{"formula": "AlB2-type ScB₂", "case": "Fuchs–Sondheimer p = 0, no grain-boundary scattering, averaged over orientations", "xc": "r2SCAN + a Boltzmann size-effect model", "remark": "not checked against measurements; its bulk resistivity comes from a calculation that missed its lab check", "square-wire resistivity at 295 K (5 nm wide) [μΩ cm]": 29.3, "square-wire resistivity at 295 K (10 nm wide) [μΩ cm]": 18.8, "square-wire resistivity at 295 K (20 nm wide) [μΩ cm]": 13.4, "square-wire resistivity at 295 K (50 nm wide) [μΩ cm]": 10.3}